Calculated properties

Calculations on iridium palladium nickel silicide (IrPdNi2Si2) (P4mm, #99) with r²SCAN yield a density of states within about 0.4 eV of the Fermi level of 0.360 states/eV per atom, a shear modulus (Hill average) of 78.53 GPa, a Young's modulus (Hill average) of 211.9 GPa, an elastic constant C11 of 282.1 GPa, an elastic constant C12 of 216.1 GPa and an elastic constant C13 of 182.3 GPa.

Calculations on a neutral native Mg interstitial (Mg_i) in magnesium zinc aluminum germanide (Mg3ZnAl3Ge2) (P31m, #157) (27-atom cell) with HISS yield a density of states within about 0.4 eV of the Fermi level of 0.275 states/eV per atom.

Calculations on Al-site Ge (GeAl) (site 2 of 8) in Zr3NbAl12 intermetallic (P4mm, #99) (1 in 24) with r2SCAN+D3(BJ)-ATM yield a density of states within about 0.4 eV of the Fermi level of 0.301 states/eV per atom.

With r²SCAN, we obtain for MgZnSn intermetallic (Cmc2_1, #36) (remark: doubtful) a density of states within about 0.4 eV of the Fermi level of 0.211 states/eV per atom.